Computed values

LaCuSiTe4 [P2/c, No. 13]
functional: r²SCAN+rVV10
formation energy: -0.64 eV/atom

Zn4HfN4 [I213, No. 199]
functional: r²SCAN
formation energy: -0.46 eV/atom

BiTe3 [R-3m, No. 166]
functional: r²SCAN+rVV10
formation energy: -0.14 eV/atom

Ta3Pt4C [P4mm]
functional: r²SCAN
formation energy: -0.72 eV/atom

ScWP2 [P-1, No. 2]
functional: r²SCAN+rVV10
formation energy: -0.92 eV/atom

NaSrRuSiO6 [F-43m, No. 216]
functional: HSE
formation energy: -2.00 eV/atom

YGeO3 [P21/m, No. 11], spin-paired calculation
functional: r²SCAN
formation energy: -2.77 eV/atom

Fe7V3O16 [P1, No. 1]
functional: r²SCAN+U
formation energy: -1.90 eV/atom